{"formula": "methyl-functionalized amorphous SiO2 (model of SiOCH) with 2.8 Si-CH3/nm² and 1.4 OH/nm²", "case": "NH3 adsorbed on a full inhibitor layer of bis(dimethylamino)dimethylsilane (bound by SiMe2(NMe2)2 + H* → SiC4H12N* + C2H7N; 0.7 per nm²), surface cell area 1.45 nm²", "xc": "transition-state theory on ωB97M-V//r2SCAN+rVV10", "remark": "r2SCAN+rVV10 missed its lab check on layers' densities and losses; one patch of a glass that a learned potential made; the slab may have a lower form", "Arrhenius activation energy Ea,des for desorption of the intact molecule, T = 250 °C [eV]": 0.25, "log10 of the rate coefficient for molecular desorption in s⁻¹ at 150 °C": 11.1, "log10 of the rate coefficient for molecular desorption in s⁻¹ at 250 °C": 11.7, "log10 of the rate coefficient for molecular desorption in s⁻¹ at 350 °C": 12.0, "log10 of the rate coefficient for molecular desorption in s⁻¹ at 450 °C": 12.3}
{"formula": "a-Si3N4 surface bearing 4.3 NH2 groups and 4.3 NH groups per nm²", "case": "bis(ethylcyclopentadienyl)ruthenium adsorbed on a full inhibitor layer of benzotriazole (bound by benzotriazole + NH2* → C6H4N3* + NH3; 3.4 per nm²), less one molecule per cell,, surface cell area 1.16 nm²", "xc": "transition-state theory on optB88-vdW//r2SCAN+rVV10", "remark": "not checked against measurements; one patch of a glass that a learned potential made; the slab has a lower form; with estimated vibrations", "Arrhenius activation energy Ea,des for desorption of the intact molecule, T = 250 °C [eV]": 1.26, "log10 of the rate coefficient for molecular desorption in s⁻¹ at 150 °C": 3.2, "log10 of the rate coefficient for molecular desorption in s⁻¹ at 250 °C": 6.1, "log10 of the rate coefficient for molecular desorption in s⁻¹ at 350 °C": 8.0}
{"formula": "bare (110) face of tungsten", "case": "MoCl5 adsorbed on a full inhibitor layer of acetylacetone (enol) (bound by Hacac → C5H7O2* + ½ H2; 2.7 per nm²), less one molecule per cell,, surface cell area 1.48 nm²", "xc": "transition-state theory on optB88-vdW//r2SCAN+rVV10", "remark": "not checked against measurements; with estimated vibrations", "Arrhenius activation energy Ea,des for desorption of the intact molecule, T = 400 °C [eV]": 6.01, "log10 of the rate coefficient for molecular desorption in s⁻¹ at 250 °C": -39.2, "log10 of the rate coefficient for molecular desorption in s⁻¹ at 400 °C": -26.3, "log10 of the rate coefficient for molecular desorption in s⁻¹ at 550 °C": -18.1}
{"formula": "bare Ru(0001)", "case": "bis(ethylcyclopentadienyl)ruthenium adsorbed on a full inhibitor layer of 3-hexyne (bound by hexyne → C6H9* + ½ H2; 3.2 per nm²), less one molecule per cell,, 1.57 nm² cell", "xc": "transition-state theory on r2SCAN+rVV10", "remark": "not checked against measurements; with estimated vibrations", "Arrhenius activation energy Ea,des for desorption of the intact molecule, T = 250 °C [eV]": 0.65, "log10 of the frequency factor for molecular desorption in s⁻¹ at 250 °C": 18.2, "log10 of the rate coefficient for molecular desorption in s⁻¹ at 150 °C": 10.5, "log10 of the rate coefficient for molecular desorption in s⁻¹ at 250 °C": 12.0, "log10 of the rate coefficient for molecular desorption in s⁻¹ at 350 °C": 13.0}